Computed values

- C6Nb3Ta2Ti3 (#6): rev-vdW-DF2 (remark: doubtful: it includes the strain energy of another functional's geometry) E_mix (ref. Ti3TaC3 and Nb3TaC3, both Cmcm) -11.00 meV per atom
- C6NbTa2Ti5 (#38): r²SCAN+SOC (remark: doubtful: it includes the strain energy of another functional's geometry) E_mix (ref. Ti3TaC3 and Nb3TaC3, both Cmcm) -15.98 meV per atom